[r2SCAN+rVV10] silver tetraiodozincate (Ag₂ZnI₄) [Pmn2₁, orthorhombic], iron dopant on a zinc site, 1/4 substitution: total spin moment per cell = 4 μB, highest spin magnetic moment among all atomic sites = 3.492 μB
[PBEsol] NiSi [Pmmn], Zn substituting for Si, 1 in 16: electronic density of states near the Fermi level (within about 0.4 eV) = 0.234 states/eV per atom
[r2SCAN] vacancy-ordered double perovskite rubidium hexabromopalladate, (110) slab, 10.9-Å-thick slab: ionization potential = 6.65 eV
[MVS] TeSe [P2₁2₁2₁, orthorhombic], (010) slab, 16.4-Å-thick slab (remark: doubtful): WF = 5.16 eV